Rb2NbO2(AsO4) [P2_1/m, No. 11] by DFT (r2SCAN) → ΔH_f -2.19 eV per atom
SrCd2SbAs [P2_1/m, No. 11] by r2SCAN+rVV10 → electron effective mass m* 0.16 m₀
CaC2O2N2 [R-3, No. 148] by hybrid DFT (HSE06) → calculated direct gap E_g^dir 6.08 eV, theoretical density 2.65 g cm⁻³
Cu4SeCl4 [I-4, No. 82] by r2SCAN+rVV10 → V/N 20.7 Å3/atom
MnP-type VAs [Pnma] by DFT-PBEsol → ΔH_f -0.56 eV per atom
Hf3Nb3H [Pmm2, No. 25] by isotropic Eliashberg theory in PBEsol → superconducting critical temperature T_c from the isotropic Eliashberg equations 10.5 K
ReIrB4 [Pmm2] by r2SCAN+rVV10 → theoretical density 12.61 g cm⁻³, energy above the convex hull of competing phases 60 meV/atom, crystal binding energy relative to isolated atoms 7.05 eV per atom, density of states at the Fermi level 0.33 per eV per atom
Hg2PbSn [P4/mmm, No. 123] by DFT (r2SCAN) → V/N 26.5 Å3/atom
CaBeSiO4 [I-4, No. 82] by hybrid DFT (HSE06) → calculated direct gap E_g^dir 7.54 eV
NaBO2 [I-42d] by hybrid DFT (HSE06) → ΔH_f -2.25 eV per atom; vs experimental value: NaBO2 (R-3c): formation enthalpy = -977 kJ/mol (298 K)
NaLaCu2As2 [Pnnm] by DFT (r2SCAN) → ΔH_f -0.79 eV per atom
TlCdAsTe3 [R3m, No. 160] by DFT (r2SCAN) → calculated band-gap energy 0.40 eV